formula, space group, system, method, remark, result
orthorhombic Ag2SiS3 (100) surface, Cmc21, slab thickness = 17.1 Å, LAK, -, IP 5.92 eV
tetragonal CaNi4Si2 (001) surface, P42/mnm, slab thickness = 3.6 Å, PBEsol, -, workfunction 3.81 eV
trigonal Li3CeBi2, P-3m1, -, HSE06, -, computed bandgap 0.22 eV
Bi2O2Te, I4/mmm, "Nb substituting for Bi, 1 in 10", HSE06, -, electronic density of states near the Fermi level (within about 0.4 eV) 0.210 states/eV per atom
tetragonal CaLa4Y (110) surface, P4/mmm, slab thickness = 10.4 Å, PET-MAD-S 1.6 (machine-learned potential), -, E_surf 0.72 J m-2
orthorhombic Mg3ZnSe3Te, Pmm2, -, PBEsol+D3(BJ), -, computed bandgap 1.66 eV
tetragonal TiIrRhIn, I-4m2, -, PBEsol, -, electronic density of states near the Fermi level (within about 0.4 eV) 0.348 states/eV per atom
orthorhombic GeSe, -, "Te_Ge, 1 out of 16", SCAN+rVV10, doubtful: it includes the strain energy of another functional's geometry, energy of substitution 1.36 eV
tetragonal MgCd4O5 (001) surface, I4/mmm, slab thickness = 11.5 Å, HSE06, -, "computed direct gap Eg,dir 2.377 eV"
trigonal ScCuSe2 (11-20) surface, P3m1, slab thickness = 15.5 Å, HISS, -, "computed direct gap Eg,dir 2.355 eV"
monoclinic SrCuBiSe3, P21/m, -, optB88-vdW, -, electron effective mass 0.26 m_e
triclinic TaNb6Ru7, P-1, -, HSEsol, -, electronic density of states near the Fermi level (within about 0.4 eV) 0.263 states/eV per atom
tetragonal MgPt2Al, I4/mmm, -, r²SCAN, -, cell parameter a 4.094 Å; lattice parameter c 7.042 Å; D_calc 12.42 g/cm3; average nearest-neighbor distance ⟨dNN⟩ 2.700 Å; minimum atomic pair distance r_min 2.700 Å
NbNi3, -, "(001) film, about 14 Å thick, with Sn for the outermost Nb", PBEsol, -, electronic density of states near the Fermi level (within about 0.2 eV) 0.750 states/eV per atom
Ta2W5, C2/m, -, r²SCAN, -, E_form -0.09 eV atom⁻¹
tetragonal WPd4, I4/m, -, LDA, -, electronic density of states near the Fermi level (within about 0.2 eV) 0.761 states/eV per atom
Y2IrNi3, R-3m, -, BLYP, -, electronic density of states near the Fermi level (within about 0.4 eV) 0.807 states/eV per atom
tetragonal Ti2In5, P4/mbm, "Tl_In (site 1 of 2), 1 out of 20", PBEsol+DMFT, -, largest persistent d-electron local moment in the paramagnet 0.427 μB; highest instantaneous on-site magnetic moment of the d electrons 1.706 μB
orthorhombic ScZr2P (010) surface, Cmcm, slab thickness = 10.4 Å, PBEsol, -, workfunction 3.80 eV
orthorhombic Co4Al13, Pnnm, "Hg_Al (site 8 of 15), 1 out of 78", r²SCAN, -, cell parameter a 12.32 Å; unit-cell edge length b 14.34 Å; lattice parameter c 8.137 Å; average distance from the dopant site to its 11 nearest neighbors 2.708 Å; change in cell volume per atom 0.528 %
rhombohedral La3ZnN (11-20) surface, R-3c, slab thickness = 7.0 Å, r2SCAN+D3(BJ), -, electronic density of states near the Fermi level (within about 0.2 eV) 0.673 states/eV per atom
orthorhombic InBPAs, Pmm2, "P_As⁰, cell size N_atoms = 32", r²SCAN, -, electronic density of states near the Fermi level (within about 0.4 eV) 0.054 states/eV per atom
monoclinic SbGaTe3, P21/m, "isolated sheet, 2 ML", rVV10, -, energy of cleavage 0.35 J m-2
triclinic CaSi2O5, P-1, "Sb_Si (site 5 of 5), 1 out of 8", HSE06, -, energy of substitution 7.31 eV
CV2, -, "(110) surface slab, ~7 Å thick, outermost V replaced by Cr", TASK, doubtful, electronic density of states near the Fermi level (within about 0.2 eV) 0.755 states/eV per atom; spin polarization around the Fermi energy 33.00 %; maximum site-projected spin moment 3.125 μB
tetragonal GeSi3, I-42d, -, HSE06, -, average volume per atom 20.7 Å3/atom
A15 Ti3Au, -, "vanadium on the gold site, 1 out of 8", r2SCAN+SOC, -, electronic density of states near the Fermi level (within about 0.4 eV) 1.172 states/eV per atom
tetragonal Ru4Al3B2, P4/mmm, "V_B⁰, 36-atom cell, chemical potentials of the pure elements", PBEsol, -, energy of formation 1.76 eV
Ti6Al2O, Fm-3m, "Pb substituting for Ti, 1 in 24", HSE06, doubtful: it includes the strain energy of another functional's geometry, energy of substitution 3.12 eV
orthorhombic Mn6Ga5Al (010) surface, Cmmm, slab thickness = 17.1 Å, HSE06, -, workfunction 4.28 eV
Cd2SSe, R3m, "neutral O interstitial, 48-atom cell", HSE06, -, computed maximum gap around the Fermi energy 1.512 eV; computed energy gap between occupied and unoccupied states 1.512 eV
rhombohedral Y2InP (11-20) surface, R-3m, slab thickness = 7.7 Å, r2SCAN+SOC, -, E_surf 1.19 J m-2